Simulation summary

Task: estimate the PET-OMat-S (machine-learned potential) result for ordered Ge0.5Si0.5O2 (space group I41md, #109) (+0.75% uniaxial strain along [001]).
Answer: volume per atom 8.9 Å³ per atom

Q: What does LDA give for ordered Sc0.5In0.5N (space group C2/m, #12) (+0.5% biaxial strain in the (001) plane)?
A: The volume per atom is 11.8 Å³ per atom.